formula, space group, system, theory, remark, ⁹¹Zr dipolar hyperfine term T (A∥ = a_iso + 2T) [MHz]
monoclinic ZrO2, P21/c, "N on O's site next to Ti on Zr's site, charge +2, spin 1/2, on the O site with 3 Zr at a mean 2.09 Å, about C1 symmetry, nucleus: Zr with 6 O at 2.05 to 2.27 Å and 1 N at 2.37 Å, 2.37 Å from the atom with the most spin", PBEsol on HSE06 geometries, hardly checked against measurements for such a metal; the isotropic part lacks core polarization, 0.30